Calculated properties

crystal & space group & method & result & experiment \\
\hline
MnBe2Si & I-4m2, no. 119 & r2SCAN meta-GGA & density 4.30 g/cm³; energy above competing phases -44 meV/atom; cohesive energy 4.12 eV/atom; states at Fermi level 0.16 per eV per atom & - \\
Ni8Sn7Ge(BO3)16 & R-3 & r2SCAN+U & density 5.13 g/cm³; energy above competing phases 4 meV/atom & - \\
Ba4Ag & P4/nbm, no. 125 & r2SCAN meta-GGA & density 4.03 g/cm³; cohesive energy 2.25 eV/atom; states at Fermi level 1.20 per eV per atom & - \\
Ce3GaC & Pm-3m, no. 221 & r2SCAN meta-GGA & density 6.85 g/cm³; energy above competing phases -10 meV/atom; cohesive energy 4.88 eV/atom; states at Fermi level 0.80 per eV per atom & - \\
Sc3Hf2Sb3 & Cmcm, no. 63 & r2SCAN meta-GGA & density 7.31 g/cm³; energy above competing phases 8 meV/atom; cohesive energy 4.91 eV/atom; states at Fermi level 0.48 per eV per atom & - \\
Ca2PbAlF9 & P-1, no. 2 & r2SCAN meta-GGA & density 4.70 g/cm³; energy above competing phases -6 meV/atom; cohesive energy 5.18 eV/atom & - \\
tricalcium aluminate & R-3, no. 148 & r2SCAN meta-GGA & density 2.97 g/cm³; energy above competing phases 74 meV/atom; cohesive energy 5.99 eV/atom & Ca3Al2O6 (cubic, Pa-3): density 3 g/cm³ (theoretical) \\
Th6Mn23-type Y6Fe23 & - & r2SCAN meta-GGA & density 6.80 g/cm³; energy above competing phases -17 meV/atom; cohesive energy 4.57 eV/atom; states at Fermi level 0.37 per eV per atom & - \\
ZnBe2S3 & Fdd2 & r2SCAN meta-GGA & density 3.10 g/cm³; energy above competing phases 18 meV/atom; cohesive energy 4.10 eV/atom & - \\
ScIn7Ga24O48 & Cm, no. 8 & B3LYP & density 5.62 g/cm³; energy above competing phases 91 meV/atom & - \\
Na2HgSiTe4 & C2, no. 5 & r2SCAN+rVV10 & density 5.04 g/cm³; energy above competing phases 47 meV/atom; cohesive energy 2.72 eV/atom & - \\
Ba24Sr7PbO32 & R3m, no. 160 & r2SCAN meta-GGA & density 5.86 g/cm³; energy above competing phases 34 meV/atom; cohesive energy 5.16 eV/atom & - \\